CaMg4Ga (#51); r2SCAN meta-GGA; E_f -0.16 eV/atom
ScNi5Zn7 (#44); r2SCAN meta-GGA; ε_2^inter(0.5 eV) 95; ε_2^inter(0.75 eV) 52; ε_2^inter(1 eV) 38; ε_2^inter(1.25 eV) 27; ε_2^inter(1.5 eV) 22; ε_2^inter(2 eV) 18